When a C–Zr defect pair (CO–ZrHf) in baddeleyite-type hafnium oxide (charge +3, spin 1/2, on the O site with 3 Hf at a mean 2.08 Å, about C1 symmetry, nucleus: O with 1 C at 1.40 Å and 3 Hf at 2.19 to 2.60 Å, 1.4 Å from the atom with the most spin) is calculated with PBEsol on HSE06 geometries, the ¹⁷O isotropic hyperfine coupling constant is -4.73 MHz, the A_dip(¹⁷O) (A∥ = A_iso + 2A_dip) is -15.2 MHz, the ¹⁷O nuclear quadrupole coupling e²Qq/h is -7.37 MHz and the integrated spin magnetization in the atom's Voronoi volume is 0.100 electrons.